DFT results

Na3YB2O6 (P21/c); r2SCAN; electron effective mass: 0.57 electron masses